Calculated properties

formula & space group & case & functional & remark & result \\
\hline
AlNbO$_{4}$ (aluminum orthoniobate) & P2/c & biaxial ε$_{∥}$ = +1%, (100) plane & G0W0+BSE & - & binding energy of the lowest direct exciton 0.686 eV; energy of the lowest bright exciton 4.438 eV; refractive index at 589 nm with excitons 2.276 \\
MnRuNiAl & F$\bar{4}$3m & - & PET-OMat-S (machine-learned potential) & without LO-TO splitting & highest zone-center phonon 312 cm-1 \\
InPOS3 & P1 & - & B3PW91 & - & calculated band gap 3.99 eV \\
In$_{5}$N$_{2}$PSbAs & Cm & - & PBEsol & without LO-TO splitting & highest zone-center phonon 476 cm-1 \\
AgGaSeTe & I2$_{1}$2$_{1}$2$_{1}$ & - & r2SCAN & - & volume 27.7 Å³/atom \\
BeZnTe$_{2}$ & P$\bar{4}$m2 & ε_[001] = -0.75%, uniaxial & WC & - & calculated band gap 1.67 eV \\
ordered AlSb$_{0.75}$As$_{0.25}$ & R$\bar{3}$m & - & HSE06 & - & bulk modulus 73 GPa \\
HfMoN$_{2}$ & Pmma & - & PBEsol & - & volume 10.6 Å³/atom \\
La$_{2}$CN$_{2}$O$_{2}$ & P$\bar{3}$m1 & - & r2SCAN & - & density 4.991 g/cm³; mean distance to the nearest neighbour 1.900 Å; lattice constant a 3.999 Å; lattice constant c 8.404 Å; mean distance from the La site to its 7 nearest neighbours 2.539 Å \\
TaN2F4 & P-1 & - & rVV10 & doubtful: the cell's symmetry or starting geometry may have kept it from a lower structure & lowest optical phonon at the zone centre (negative if imaginary) 27.56 cm⁻¹ \\
Ca$_{2}$IrAgC & P4/mmm & - & PET-OMat-S (machine-learned potential) & - & lowest optical phonon at the zone centre (negative if imaginary) 22.41 cm⁻¹ \\
Ba$_{2}$MgS$_{2}$Cl$_{2}$ & I4/mmm & - & PBEsol & - & calculated smallest direct gap 2.888 eV \\
Ti$_{2}$N (dititanium nitride) & P$\bar{3}$m1 & - & r2SCAN & - & lowest optical phonon at the zone centre (negative if imaginary) 197.0 cm⁻¹ \\
InAl$_{2}$Te$_{3}$ & C2/m & - & HSE06+D3(BJ) & - & hole mass (harmonic mean over directions) 0.398 m_e; shear modulus (Hill average) 15.33 GPa; Young's modulus (Hill average) 38.80 GPa; highest zone-centre vibration of the computed cell 432.4 cm⁻¹; Poisson's ratio (Hill average) 0.265 \\
Ba$_{4}$GeAs & P4/mmm & - & HSE06 & - & calculated band gap 0.00 eV \\
1T-Gd$_{2}$CCl$_{2}$ & - & - & r2SCAN+D3(BJ) & - & formation energy -1.77 eV/atom \\